Calculated properties

formula  case  theory  remark  stable defect charge from VBM to CBM of amorphous In$_{3}$GaZn$_{2}$O$_{8}$ [e]
an O vacancy near the interface of amorphous HfO2 on amorphous In3GaZn2O8  0.8 Å into the amorphous HfO2 from interface 1  HISS  one site in one model; shallow levels aren't counted; the defect moves or rebonds away from this site; a lower structure may be missing  2
substitutional Hf on an In site near the amorphous Al$_{2}$O$_{3}$/amorphous In$_{3}$GaZn$_{2}$O$_{8}$ interface  2.4 Å into the a-In$_{3}$GaZn$_{2}$O$_{8}$ from interface 1  HISS  one site in one model; shallow levels aren't counted  1